First-principles data

r²SCAN gives Ga2InRh3 (P4/mmm) a bulk resistivity times mean free path along the axis where the product is largest of 17.2 ×10⁻¹⁶ Ω m².
r²SCAN gives Co9FeV2 (P4/mmm) a smallest cobalt–cobalt separation d_min of 2.49 angstrom, a nearest-neighbour Fe–Co distance of 2.49 angstrom and a nearest-neighbour V–Co distance of 2.49 angstrom.